1. In5GaN6 (space group C222): PET-MAD-S 1.6 (machine-learned potential) enthalpy of formation -0.19 eV per atom